amorphous multicomponent oxide with In, Ga and Zn cations in a mole ratio of 1:4:1, 13 non-hydroxyl O atoms (those within 4 Å of the defect) at interstitial H (charge +1; as a hydroxyl; nearest metals Zn at 2.4 Å, Ga at 2.5 Å, Ga at 2.5 Å, In at 2.7 Å and In at 2.8 Å)
functional: r²SCAN
remark: not checked against measurements; a learned potential made the glass; without the cell's charged background, about 0.2 eV higher per unit of positive charge
mean O 1s ΔBE (initial state, same atoms, defective minus defect-free): 0.17 eV